Calculated properties

Q: What does HSE06 give for ordered Na0.5Li0.5F [#166]?
A: The theoretical lowest direct bandgap is 9.62 eV.

Task: estimate the HSE06 result for the Na-Ba-Bi compound NaBaBi [#189].
Answer: theoretical lowest direct bandgap 0.84 eV, mass per unit volume 5.51 g/cc and E_hull (compound itself excluded from the hull) -77 meV/atom

Q: What does HSE06 give for bismuth gold iodide (BiAu3I6) [#148]?
A: The theoretical lowest direct bandgap is 2.89 eV.

Q: What does HSE06 give for Ba2BiAt [Fd-3m]?
A: The theoretical lowest direct bandgap is 1.35 eV.

Q: What does HSE06 give for LiAsTeS [#5]?
A: The theoretical lowest direct bandgap is 0.65 eV.

Q: What does HSE06 give for AlLiSiI6Br2 [#198]?
A: The theoretical lowest direct bandgap is 3.94 eV.

Q: What does r²SCAN+U+rVV10 give for MnKGeO4 [#62]?
A: The theoretical lowest direct bandgap is 1.17 eV.

Task: estimate the r²SCAN+U result for sodium nickel oxide (Na13Ni7O20) [#2].
Answer: theoretical lowest direct bandgap 0.56 eV